Simulation summary

1. NaLiBe2Sb2 in P-3m1, uniaxially strained by +3.6% along [11-20], zero transverse strain: HSE06 computed band gap 1.3 eV
2. InGa6As7 in I-4m2: LDA (remark: doubtful: it includes the strain energy of another functional's geometry) formation energy -0.3 eV per atom
3. Cu7P in Fm-3m: PBEsol formation energy 0.0 eV per atom
4. Mo3Ru5 in P-6m2: r2SCAN computed band gap 0.0 eV
5. Hf3S3Se2Te in P3m1, under biaxial strain of +0.75% in the (0001) plane: r2SCAN+D3(BJ) (remark: without LO-TO splitting) highest zone-center phonon frequency 313 cm⁻¹
6. monoclinic Y2O3, +1.12% [100]/[010] shear strain: PET-OMat-S (machine-learned potential) energy relative to the unstrained cell 0.491 meV/atom, shear stress 1.017 GPa
7. SrTiP2O8 in C2/m, same cell size and shape as SrHfP2O8: SOGGA mean electronic relative permittivity 3.569, long-wavelength refractive index (mean over directions) 1.889
8. NbMnGa in I4mm: PET-OMat-S (machine-learned potential) lowest optical phonon at the zone centre (negative if imaginary) 159.8 cm⁻¹
9. Mg3Zn2O5 in Immm, at 6 GPa: PBEsol computed band gap 2.8 eV
10. Ti4GaSn in C2/m: PET-OMAD-S (machine-learned potential) formation energy -0.4 eV per atom
11. Ir4Ga3Al in P4/mmm: LDA volume 13 Å³ per atom
12. LiSnAs in R-3m: BEEF-vdW volume 24 Å³ per atom
13. Al3GaO4 in C2: r2SCAN static dielectric constant 10
14. HfTaSe2Te2 in P-3m1: SCAN+rVV10 density of states within about 0.2 eV of the Fermi level 0.438 states/eV per atom
15. ReIr5 in Cmmm, under biaxial strain of +3% in the (001) plane: WC computed band gap 0.0 eV
16. In3Al2N5 in Imm2: r2SCAN volume 13 Å³ per atom